Simulation summary

Q: What does DFT (LDA) give for L10 PdPt [P4/mmm, No. 123]?
A: The density of electronic states g(E) within roughly 0.2 eV on either side of the Fermi level is 1.808 states/eV per atom and the average Fermi velocity is 3.442 10⁵ m/s.

Task: estimate the DFT-r2SCAN result for Al2TeSe [P4/mmm, No. 123].
Answer: density 5.178 g/cm3, average distance from each atom to its closest neighbor 2.964 Å, lattice parameter a 3.458 Å, unit-cell edge length c 6.987 Å and mean distance d_avg of the 13 nearest atoms from the Al site 3.160 Å